Calculated properties

Q: What does rev-vdW-DF2 give for atomic N on the Si-terminated C54-TiSi2(111) surface (axes a < b < c, the most weakly bound atom of an adsorbed layer of 4.4 N atoms/nm² (3 per cell), with the others left on the surface, most stable site) (remark: the clean surface is partly reconstructed)?
A: The height of N above the clean surface's top atoms is -0.02 Å, the distance from N to the nearest Si is 1.75 Å, the distance from N to the nearest Ti is 2.13 Å, the distance from N to the nearest other N of the layer is 4.78 Å and the Bader charge of N is -2.03 e.

Q: What does rev-vdW-DF2 give for N in place of one Ru atom 0.8 Å below the stepped Ru(10-15) surface (N relaxes off the site) (remark: metastable, as a structure with a displaced host atom lies over 1 eV lower)?
A: The height of N above the clean surface's top atoms is 0.57 Å, the displacement of N from the lattice site is 2.20 Å, the distance from N to the nearest Ru is 1.79 Å, the Bader charge of N is -0.74 e and the largest displacement of a host atom is 0.18 Å.

Task: estimate the rev-vdW-DF2 result for the activated complex for nitrogen diffusion into the (110) face of molybdenum (θ_N = 1.8 atoms/nm², between the lowest surface minimum and the lowest subsurface minimum at depth ≤ 2.15 Å).
Answer: height of N above the clean surface's top atoms -0.28 Å, distance from N to the nearest Mo 1.95 Å and Bader charge of N -1.33 e

Task: estimate the rev-vdW-DF2 result for nitrogen incorporated at one Si lattice site 4.2 Å beneath the TaSi<sub>2</sub>(10-12) surface (Si-terminated) (optimized geometry has N off its nominal site).
Answer: height of N above the clean surface's top atoms -3.16 Å, displacement of N from the lattice site 1.24 Å, distance from N to the nearest Si 1.82 Å, distance from N to the nearest Ta 1.96 Å, Bader charge of N -1.62 e and largest displacement of a host atom 0.21 Å

Task: estimate the rev-vdW-DF2 result for interstitial nitrogen just below the iridium (111) surface (6 N adatoms per cell (10.3 nm⁻²), the most weakly bound one moved to its preferred subsurface site no deeper than 2.15 Å while the rest remain adsorbed).
Answer: height of N above the clean surface's top atoms -1.24 Å, distance from N to the nearest Ir 1.94 Å, distance from N to the nearest other N of the layer 3.27 Å and Bader charge of N -0.78 e

Q: What does rev-vdW-DF2 give for the activated complex for nitrogen diffusion into the (100) face of copper (θ_N = 1.7 atoms/nm², between the lowest surface minimum and the lowest subsurface minimum at depth ≤ 2.15 Å)?
A: The height of N above the clean surface's top atoms is -1.27 Å, the distance from N to the nearest Cu is 1.90 Å and the Bader charge of N is -1.06 e.

Task: estimate the rev-vdW-DF2 result for N in place of one Mo atom 0.1 Å below the Mo/Si-terminated tetragonal MoSi2(110) surface (N relaxes off the site) (remark: metastable, as the impurity lies over 1 eV lower away from the site).
Answer: height of N above the clean surface's top atoms 0.08 Å, displacement of N from the lattice site 1.36 Å, distance from N to the nearest Si 1.77 Å, Bader charge of N -2.12 e and largest displacement of a host atom 0.50 Å

Task: estimate the rev-vdW-DF2 result for N in place of one Rh atom 0.7 Å below the stepped Rh(211) surface (N relaxes off the site) (remark: metastable, as a structure with a displaced host atom lies over 1 eV lower).
Answer: height of N above the clean surface's top atoms -0.29 Å, displacement of N from the lattice site 1.34 Å, distance from N to the nearest Rh 1.86 Å, Bader charge of N -0.65 e and largest displacement of a host atom 0.26 Å